DFT results

FrAmS2 (R-3m) by r2SCAN+rVV10 -> NN Am–S separation 2.82 Å, NN Fr–S separation 3.56 Å
HoSeF (Pnma) by DFT (r2SCAN) -> NN Ho–F separation 2.25 Å, NN Ho–Se separation 2.81 Å
Ti2Mn4Al3 (P-3m1) by DFT (r2SCAN) -> NN Mn–Al separation 2.55 Å, NN Ti–Mn separation 2.61 Å
Sc2Co2Sn (Cmmm) by DFT (r2SCAN) -> shortest Co–Co bond length 2.33 Å, NN Sc–Co separation 2.67 Å, NN Co–Sn separation 2.72 Å
Ca4CePa3N8 (R-3m) by DFT (r2SCAN) -> NN Pa–N separation 2.36 Å, NN Ce–N separation 2.49 Å, NN Ca–N separation 2.52 Å
CrV3O10 (P-4m2) by r2SCAN+U+rVV10 -> NN V–O separation 1.59 Å, NN Cr–O separation 1.67 Å
Ba3CaTc2O9 (P-3m1) by DFT (r2SCAN) -> NN Tc–O separation 1.90 Å, NN Ca–O separation 2.25 Å, NN Ba–O separation 2.88 Å
Ag5ICl8 (I-4m2) by r2SCAN+rVV10 -> NN Ag–Cl separation 2.44 Å, NN I–Cl separation 2.56 Å